Calculated properties

tetragonal Sr₄Ti₃O₁₀ [I4/mmm], -1.6% (110) biaxial strain by PBEsol => volume per atom 12.2 Å3/atom